DFT results

Compound & System & Functional & Remark & Result \\
\hline
aqueous cleavage of the B-O bond of B(OH)2-OSi(OH)3 (a cluster model of borosilicate glass) by acetic acid & 3 further explicit waters, etchant at 1 mol/L, associative path & ωB97M-V/C-PCM//B3LYP-D4 & this method missed its lab check & G(reactant complex) − G(separated reactants) at 25 °C 16.6 kJ/mol; free energy of TS1 (B–O formation with H transfer) relative to the isolated reactants at 25 °C 66.7 kJ/mol; relative Gibbs energy of intermediate 1 (adduct, 25 °C, separated reactants = 0) 50.9 kJ/mol; ΔG of the second intermediate vs. separated reactants (adduct, 25 °C) 56.9 kJ/mol; Gibbs energy ΔG of the B–O bond-breaking transition state TS3 at 25 °C referenced to infinitely separated reactants 64.3 kJ/mol; ΔG(separated reactants → product complex) at 25 °C 53.5 kJ/mol \\
elementary step Ta(NH$_{3}$)Br$_{3}$* → Ta(NH$_{2}$)Br$_{3}$* + H* on the N-terminated (10$\bar{1}$1) surface of ε-phase TaN & - & optB88-vdW//rev-vdW-DF2 & this method puts whole depositions too far uphill & ΔE$_{rxn}$ (species adsorbed separately) -1.22 eV \\
cyclo[CH(O)CH$_{2}$CH$_{2}$CHCHCH]_ads → cyclo[CH(O)CH$_{2}$CHCHCHCH]_ads + H_ads at the ruthenium (10$\bar{1}$5) surface & - & optB88-vdW//rev-vdW-DF2 & not checked against measurements & ΔE$_{rxn}$ (species adsorbed separately) -0.41 eV \\
isolated neutral Ga–I atom pair & lowest electronic state found, positive if the I end is positive & scalar-relativistic r2SCAN & - & electric dipole moment μ(r = 1.3 Å) 3.19 D; electric dipole moment μ(r = 1.4 Å) 3.20 D; electric dipole moment μ(r = 1.5 Å) 3.11 D; electric dipole moment μ(r = 1.6 Å) 2.94 D; electric dipole moment μ(r = 1.8 Å) 2.29 D; electric dipole moment μ(r = 2 Å) 1.31 D \\
Σ7 (321)[-111] symmetric tilt grain boundary in diamond-cubic Ge & - & hybrid DFT (HSE06) & from thin grains and few k-points, so it can be tenths of an eV off & computed gap energy E$_{g}$ 0.71 eV; highest occupied level relative to the bulk VBM -0.07 eV; lowest unoccupied state energy referenced to the bulk conduction-band minimum -0.08 eV \\
amorphous In-Ga-Zn-O (In:Ga:Zn = 2:2:1) & O atom (bonded to 3 In at 2.06 to 2.18 Å), defect-free, quenched sample 5 & r2SCAN with semicore states & such values missed their lab check; a learned potential made the glass & nuclear quadrupole coupling constant C_Q of ¹⁷O 5.27 MHz \\
amorphous AlOF & reaction Al* + PMe3(g) → Al(PMe3)* at a top Al atom (originally bonded to 4 F and 2 O), in a rebuilt form of the surface, 1.39 nm² cell & RPBE//r2SCAN+rVV10 & not checked against measurements; a state may be metastable; one site of one small amorphous model & reaction energy for uptake of the ligand 0.09 eV \\
gas-phase reaction Ag(hfac)(CO) → Ag(hfac) + CO & hfac: hexafluoroacetylacetonato & r2SCAN-D4//PBE0-D3(BJ) & not checked against measurements & bond-breaking enthalpy at 298 K 130.2 kJ/mol \\